Computed values

Within r2SCAN+rVV10, P42/nmc-phase HfO2 whose cation sites are 3.12% Mg and whose O sites are 1.56% vacant, the vacancies compensating the dopant (Hf31MgO63 SQS supercell, one configuration, matched to the polar phase's (111) plane at +1% biaxial strain, own lowest-energy orientation) (remark: this method missed its lab check; the tetragonal cell is distorted, and is tetragonal only on average) is found to have a relative energy (polar Pca2_1 film = 0) of 48.6 meV per formula unit.
vacancy-compensated Sc-doped ZrO2 in the antipolar Pbca structure, 6.25% Sc on cation sites, 1.56% V_O on O sites (Zr30Sc2O63 SQS supercell, one configuration, matched to the polar phase's (001) plane at +2% biaxial strain, own lowest-energy orientation) was studied in DFT (PBEsol) (remark: not checked against measurements), where its relative energy (polar Pca2_1 film = 0) equals -17.0 meV per formula unit.
the antipolar Pbca phase of HfO2 (pinned to the (011) surface mesh of the polar phase at -3% biaxial strain, own lowest-energy film orientation) was studied in DFT (LDA) (remark: not checked against measurements), where its relative energy (polar Pca2_1 film = 0) equals -21.0 meV per formula unit.
polar orthorhombic (Pca21) ZrO2 with Ba on 3.12% of the cation sites and compensating vacancies on 1.56% of the O sites (Zr31BaO63 SQS supercell, one configuration, matched to the polar phase's (111) plane at -3% biaxial strain, own lowest-energy orientation) was studied in r2SCAN+rVV10 (remark: not checked against measurements), where its relative energy (polar Pca2_1 film = 0) equals 0.0 meV per formula unit.
Within r2SCAN+rVV10, Si-doped monoclinic HfO2 (P21/c) with 6.25% of cation sites substituted (Hf30Si2O64 SQS supercell, one configuration, matched to the polar phase's (111) plane at -2% biaxial strain, own lowest-energy orientation) (remark: not checked against measurements; the monoclinic phase is strongly distorted) is found to have a relative energy (polar Pca2_1 film = 0) of -32.1 meV per formula unit.
vacancy-compensated Y-doped ZrO2 in the antipolar Pbca structure, 6.25% Y on cation sites, 1.56% V_O on O sites (Zr30Y2O63 SQS supercell, one configuration, matched to the polar phase's (001) plane at -1% biaxial strain, own lowest-energy orientation) was studied in DFT (LDA) (remark: not checked against measurements), where its relative energy (polar Pca2_1 film = 0) equals -12.0 meV per formula unit.
vacancy-compensated Sc-doped Hf0.5Zr0.5O2 in the antipolar Pbca structure, 6.25% Sc on cation sites, 1.56% V_O on O sites (Hf15Zr15Sc2O63 SQS supercell, one configuration, matched to the polar phase's (111) plane at +1% biaxial strain, own lowest-energy orientation) was studied in HSE06 on r2SCAN+rVV10 geometries (remark: not checked against measurements), where its relative energy (polar Pca2_1 film = 0) equals -4.9 meV per formula unit.
vacancy-compensated Mg-doped ZrO2 in the antipolar Pbca structure, 3.12% Mg on cation sites, 1.56% V_O on O sites (Zr31MgO63 SQS supercell, one configuration, matched to the polar phase's (001) plane at +1% biaxial strain, own lowest-energy orientation) was studied in HSE06 on r2SCAN+rVV10 geometries (remark: not checked against measurements), where its relative energy (polar Pca2_1 film = 0) equals -6.6 meV per formula unit.
polar orthorhombic (Pca21) ZrO2 (clamped to the polar phase's (001) plane at +2% biaxial strain, in its own lowest orientation) was studied in HSE06 on r2SCAN+rVV10 geometries (remark: not checked against measurements), where its relative energy (polar Pca2_1 film = 0) equals -12.4 meV per formula unit.
Within r2SCAN+rVV10, vacancy-compensated La-doped Hf0.5Zr0.5O2 in the antipolar Pbca structure, 6.25% La on cation sites, 1.56% V_O on O sites (Hf15Zr15La2O63 SQS supercell, one configuration, matched to the polar phase's (001) plane at 0% biaxial strain, own lowest-energy orientation) (remark: not checked against measurements) is found to have a relative energy (polar Pca2_1 film = 0) of -8.6 meV per formula unit.
polar orthorhombic (Pca21) HfO2 with Ti on 6.25% of the cation sites (clamped to the polar phase's (001) plane at -3% biaxial strain, in its own lowest orientation, one quasi-random Hf30Ti2O64 cell) was studied in r2SCAN+rVV10 (remark: not checked against measurements), where its relative energy (polar Pca2_1 film = 0) equals -64.3 meV per formula unit.
Within DFT (PBEsol), polar orthorhombic (Pca21) Hf0.5Zr0.5O2 with Ca on 3.12% of the cation sites and compensating vacancies on 1.56% of the O sites (Zr16Hf15CaO63 SQS supercell, one configuration, matched to the polar phase's (001) plane at +1% biaxial strain, own lowest-energy orientation) (remark: not checked against measurements) is found to have a relative energy (polar Pca2_1 film = 0) of -5.3 meV per formula unit.
Within DFT (LDA), P42/nmc-phase ZrO2 whose cation sites are 6.25% Gd and whose O sites are 1.56% vacant, the vacancies compensating the dopant (Zr30Gd2O63 SQS supercell, one configuration, matched to the polar phase's (111) plane at +1% biaxial strain, own lowest-energy orientation) (remark: the same calculation in r2SCAN+rVV10 missed its lab check) is found to have a relative energy (polar Pca2_1 film = 0) of -17.5 meV per formula unit.
Ca-doped m-HfO2 (P21/c), 3.12 cat% Ca, with 1.56% compensating O vacancies (Hf31CaO63 SQS supercell, one configuration, matched to the polar phase's (001) plane at -2% biaxial strain, own lowest-energy orientation) was studied in DFT (LDA) (remark: not checked against measurements), where its relative energy (polar Pca2_1 film = 0) equals -30.2 meV per formula unit.
Within DFT (LDA), vacancy-compensated Y-doped Hf0.5Zr0.5O2 in the antipolar Pbca structure, 6.25% Y on cation sites, 1.56% V_O on O sites (Hf15Zr15Y2O63 SQS supercell, one configuration, matched to the polar phase's (001) plane at +1% biaxial strain, own lowest-energy orientation) (remark: not checked against measurements) is found to have a relative energy (polar Pca2_1 film = 0) of -16.2 meV per formula unit.
P42/nmc-phase Hf0.5Zr0.5O2 whose cation sites are 6.25% Gd and whose O sites are 1.56% vacant, the vacancies compensating the dopant (Hf15Zr15Gd2O63 SQS supercell, one configuration, matched to the polar phase's (111) plane at +1% biaxial strain, own lowest-energy orientation) was studied in r2SCAN+rVV10 (remark: this method missed its lab check; the tetragonal cell is distorted, and is tetragonal only on average), where its relative energy (polar Pca2_1 film = 0) equals 21.7 meV per formula unit.